Simulation summary

With DFT-r2SCAN, we obtain for scheelite-type sodium metaperiodate a net magnetization of 0.00 μ_B/atom.